DFT results

Crystal, Symmetry, Theory, Result, observed
Mg2Zn4Ga5, Immm, DFT (r2SCAN), states at the Fermi level 0.33 per eV per atom, -
TiCu3CsSe4, "P2_1/m, monoclinic", r2SCAN+rVV10, field gradient Vzz (Cs) 1.57 ×10²¹ V/m²; field gradient's asymmetry (Cs) 0.86; quadrupole coupling size (Cs) 0.130 MHz; highest NQR line (Cs) 0.026 MHz; field gradient Vzz (Ti) -0.85 ×10²¹ V/m²; field gradient's asymmetry (Ti) 0.00, -
V4O5(AsO4)2, P1, DFT (r2SCAN), nearest neighbours (V–O) 1.65 Å; nearest neighbours (As–O) 1.66 Å, -
NaMnICl2, P21/m, r2SCAN+U+rVV10, nearest neighbours (Mn–Cl) 2.41 Å; nearest neighbours (Mn–I) 2.71 Å; nearest neighbours (Na–Cl) 2.76 Å, -
Ti5TlSe8, "C2/m, monoclinic", DFT (r2SCAN), hydrostatic bulk modulus 53.2 GPa, -
TiIrPtZn, F-43m, DFT (r2SCAN), absorption of a small sphere in water (400 to 700 nm) 10 μm²/μm³; absorption of a small sphere in water (700 to 1350 nm) 6.3 μm²/μm³, -
SnZnTeO6, "P321, trigonal", DFT (r2SCAN), volume 11.6 Å³ per atom, -
SnZn2K4Si, "Amm2, orthorhombic", r2SCAN shifted to the HSE06 gap, refractive index at 589 nm (along a) 5.11; refractive index at 589 nm (along b) 3.39; refractive index at 589 nm (along c) 4.62, -
Bi2Te3, C2/m, r2SCAN+rVV10, energy above hull 24 meV/atom; cohesive energy 2.76 eV/atom; density 7.51 g/cm³; formation energy with spin-orbit coupling -0.168 eV/atom, "Bi2Te3 (R-3m): cohesive energy = 2.34 eV per atom (heats of formation), density = 7.5 g/cm³ (solid at its melting point), formation enthalpy = -17.9 kcal/mol (298 K, EMF)"
Bi2FeHfO6, P21/c, r2SCAN+U, largest spin moment within a sphere 3.47 μB; best other order less best altermagnet -1.4 meV per magnetic atom, -
Fe2Ta2Y, "I4/mmm, tetragonal", DFT (r2SCAN), reflectance (450 nm) 52 %; reflectance (550 nm) 53 %; reflectance (633 nm) 52 %; reflectance (650 nm) 52 %, -
Pd2MgBa2, "C2/m, monoclinic", DFT (r2SCAN), field gradient Vzz (Mg) 0.07 ×10²¹ V/m²; field gradient's asymmetry (Mg) 0.11; quadrupole coupling size (Mg) 0.331 MHz; highest NQR line (Mg) 0.099 MHz, -
Al3NiY2, "P6_3/mmc, hexagonal", DFT (r2SCAN), volume 18.8 Å³ per atom, -
Nb2Ga3, Fdd2, DFT (r2SCAN), colour CIELAB (L*) 75; colour CIELAB (a*) 1; colour CIELAB (b*) 2; colour CIELAB (C*) 2, -
β-quartz GeO2, P6222, DFT (r2SCAN), mean Bader basin volume (Ge) 7.9 Å³; mean Bader basin volume (O) 20.0 Å³, -
InAu6Cu2, "C2/m, monoclinic", DFT (r2SCAN), elastic constant (C46) 2.5 GPa, -